Simulation summary

| Formula | Space group | System | Functional | Result |
|---|---|---|---|---|
| SnSi$_3$C$_2$Ge$_2$ | No. 42 | neutral C-site vacancy, 32-atom supercell | DFT (PBEsol) | density of states N(E) averaged over approximately E$_F$ ± 0.4 eV 0.264 states/eV per atom |
| WPt$_9$Cu$_2$ | No. 123 | - | r2SCAN+SOC | density of states N(E) averaged over approximately E$_F$ ± 0.4 eV 0.846 states/eV per atom |
| Si$_2$CSn | No. 40 | - | r2SCAN meta-GGA | density of states N(E) averaged over approximately E$_F$ ± 0.4 eV 0.299 states/eV per atom |
| CsCl-type TiCo | - | Ag atom occupying a Ti lattice site, dopant: Ag, 6.25% | DFT (PBEsol) | density of states N(E) averaged over approximately E$_F$ ± 0.4 eV 1.041 states/eV per atom; spin polarization ratio near the Fermi energy 9.35 %; total magnetization of the cell 7.19 μB; maximum local spin moment 0.689 μB |
| Y$_3$Zn$_2$Ag | No. 164 | - | SCAN | density of states N(E) averaged over approximately E$_F$ ± 0.4 eV 0.733 states/eV per atom |
| SrAgZn | No. 189 | - | r2SCAN meta-GGA | density of states N(E) averaged over approximately E$_F$ ± 0.4 eV 0.607 states/eV per atom |
| Ca$_2$PdCuP$_2$ | No. 187 | neutral O at an interstitial site, 24-atom supercell | r2SCAN meta-GGA | density of states N(E) averaged over approximately E$_F$ ± 0.4 eV 0.203 states/eV per atom |
| Nb$_6$WRh | No. 139 | neutral Nb-site vacancy (8-fold site), 32-atom supercell | BEEF-vdW | density of states N(E) averaged over approximately E$_F$ ± 0.4 eV 0.931 states/eV per atom |
| PtTe | No. 166 | W atom occupying a Pt lattice site, site fraction 1/14 | OFR2 | density of states N(E) averaged over approximately E$_F$ ± 0.4 eV 0.463 states/eV per atom |
| MgY2Ag5 | I4/mmm | neutral Ag vacancy (next to 8 Ag, 4 Mg and 2 Y), 32-atom cell | HISS | density of states N(E) averaged over approximately E$_F$ ± 0.4 eV 0.427 states/eV per atom |
| TaW$_3$S$_2$Se$_6$ | No. 25 | neutral Se-site vacancy (site 1 of 3), 24-atom supercell | HSE12 | density of states N(E) averaged over approximately E$_F$ ± 0.4 eV 0.259 states/eV per atom |
| Y$_2$Pt$_3$PdCd$_2$ | No. 8 | - | r2SCAN meta-GGA | density of states N(E) averaged over approximately E$_F$ ± 0.4 eV 0.381 states/eV per atom |